SnIn (P4/mmm, tetragonal) by AM05 -> N(E) within ~0.2 eV of E_F 0.497 states/eV per atom, average electron speed at the Fermi level 11.83 10⁵ m/s
SrGa2H2 (P-3m1) by HSE -> N(E) within ~0.2 eV of E_F 0.025 states/eV per atom
TaHf2Se3Te3 (P3m1, trigonal) by rVV10 -> N(E) within ~0.2 eV of E_F 0.437 states/eV per atom, arithmetic mean of the Voigt and Reuss shear moduli 21.18 GPa, VRH-averaged elastic modulus E 52.42 GPa, elastic constant C11 87.19 GPa, elastic constant C12 19.15 GPa, elastic constant C13 14.05 GPa
Lu2ZrN3 (P-3m1) by GGA-PBEsol -> N(E) within ~0.2 eV of E_F 0.174 states/eV per atom, arithmetic mean of the Voigt and Reuss shear moduli 165.6 GPa, VRH-averaged elastic modulus E 395.2 GPa, elastic constant C11 432.4 GPa, elastic constant C12 103.2 GPa, elastic constant C13 111.7 GPa
rock-salt GaTe, -1% [111] uniaxial strain by rMS-RPBEl -> N(E) within ~0.2 eV of E_F 0.391 states/eV per atom, average electron speed at the Fermi level 11.70 10⁵ m/s, E_strained − E_unstrained 0.110 meV per atom, σ (uniaxial, tension positive) -0.214 GPa
Sn2Zn2HgTe5 (Imm2, orthorhombic) by r²SCAN+SOC (remark: doubtful) -> N(E) within ~0.2 eV of E_F 0.258 states/eV per atom
AgRbF5 (C2/m, monoclinic) by GGA-PBEsol -> N(E) within ~0.2 eV of E_F 0.073 states/eV per atom, arithmetic mean of the Voigt and Reuss shear moduli 11.39 GPa, VRH-averaged elastic modulus E 28.49 GPa, isotropic Poisson ratio (VRH) 0.250, polycrystalline P-wave velocity 2.870 km/s, polycrystalline transverse sound velocity 1.656 km/s
AlIrZr (P63/mmc, hexagonal) by HSE -> N(E) within ~0.2 eV of E_F 0.379 states/eV per atom
Al4FeMn3 (P4/mmm, tetragonal), +3% equibiaxial strain in (110) by DFT-LDA -> N(E) within ~0.2 eV of E_F 0.856 states/eV per atom, spin polarisation in the vicinity of the Fermi level -28.82 %, max. atomic spin moment m_s 1.980 μB
Sc2TeS (R3m), +2% biaxial strain in the (11-20) plane by GGA-PBEsol (remark: doubtful: the average over energy may be far from the value at the Fermi level itself, and can even change the other way) -> N(E) within ~0.2 eV of E_F 0.218 states/eV per atom
B19 PtMo, (010) biaxial strain, ε_∥ = -2.4%, ε_⊥ = 0 by GGA-PBEsol -> N(E) within ~0.2 eV of E_F 0.732 states/eV per atom, average electron speed at the Fermi level 3.683 10⁵ m/s, E_strained − E_unstrained 42.85 meV per atom, mean in-plane stress σ_∥ (positive = tensile) -20.36 GPa
LaSi2 (I41/amd, tetragonal), constrained to the YSi2 lattice by rMS-RPBEl -> N(E) within ~0.2 eV of E_F 0.388 states/eV per atom
Hf2TaCN2 (I4mm), on the lattice of Hf2ZrCN2 by HSE12s+SOC -> N(E) within ~0.2 eV of E_F 0.245 states/eV per atom
ZnNiIrMo (I-4m2, tetragonal) by LAK -> N(E) within ~0.2 eV of E_F 0.710 states/eV per atom, average electron speed at the Fermi level 2.825 10⁵ m/s
SbSO (I4/mmm, tetragonal), +1% [110] uniaxial strain by GGA-PBEsol -> N(E) within ~0.2 eV of E_F 0.108 states/eV per atom, E_strained − E_unstrained 1.077 meV per atom, σ (uniaxial, tension positive) 1.906 GPa
TaPt5 (Cmmm), at 8 GPa by rVV10 -> N(E) within ~0.2 eV of E_F 0.731 states/eV per atom
ordered Ta0.5Nb0.5 (Cmme, orthorhombic) by r²SCAN+SOC -> N(E) within ~0.2 eV of E_F 1.415 states/eV per atom, average electron speed at the Fermi level 4.361 10⁵ m/s
Al3Ir4W (P4/mmm, tetragonal) by r²SCAN+SOC -> N(E) within ~0.2 eV of E_F 0.222 states/eV per atom
CoRu2 (P-62m, hexagonal) by HISS -> N(E) within ~0.2 eV of E_F 0.696 states/eV per atom
AuNb2 (P4/nmm, tetragonal) by HSE -> N(E) within ~0.2 eV of E_F 0.565 states/eV per atom
GaPt6Sb (Fm-3m, cubic) by r²SCAN -> N(E) within ~0.2 eV of E_F 0.400 states/eV per atom
SnZn4Te5 (R-3m, rhombohedral) by r²SCAN -> N(E) within ~0.2 eV of E_F 0.154 states/eV per atom
NaZr2AsTe2 (R-3m) by HSE -> N(E) within ~0.2 eV of E_F 0.235 states/eV per atom
V3ZrCN3 (Amm2, orthorhombic) by r²SCAN -> N(E) within ~0.2 eV of E_F 0.407 states/eV per atom
ZrRu3B (Pm-3m), on the lattice of TaRu3B by MS1 -> N(E) within ~0.2 eV of E_F 0.367 states/eV per atom
HfIr2In (Fm-3m) by r²SCAN -> N(E) within ~0.2 eV of E_F 0.913 states/eV per atom, average electron speed at the Fermi level 3.311 10⁵ m/s
Mo4HfSc (F-43m, cubic), at p = 2.5 GPa by HISS -> N(E) within ~0.2 eV of E_F 0.572 states/eV per atom
Al2IrMo3Ta2 (P4mm, tetragonal) by r²SCAN -> N(E) within ~0.2 eV of E_F 0.665 states/eV per atom
NbHfF6 (Fm-3m, cubic) by DFT-LDA (remark: doubtful: a missing or small moment may come from starting with too little spin, or none) -> N(E) within ~0.2 eV of E_F 1.123 states/eV per atom
CuV (Pm-3m, cubic), constrained to the VRu lattice by WC -> N(E) within ~0.2 eV of E_F 1.151 states/eV per atom, average electron speed at the Fermi level 2.018 10⁵ m/s
ordered In0.5Al1.5NP (P3m1, trigonal) by rMS-RPBEl -> N(E) within ~0.2 eV of E_F 0.081 states/eV per atom
Hf3Si2 (P4/mbm, tetragonal), -2% equibiaxial strain in (110) by DFT-LDA -> N(E) within ~0.2 eV of E_F 0.706 states/eV per atom